First-principles data

Task: estimate the the study of adsorption in HSE06+D4 (starting from r2SCAN+rVV10's structures) result for the (010) surface plane of orthorhombic BaHgSe2 (barium mercury selenide) in No. 26.
Answer: adsorption energy of O by HSE06+D4 1.38 eV, adsorption energy of S by HSE06+D4 0.39 eV and adsorption energy of O less that of S by HSE06+D4 0.99 eV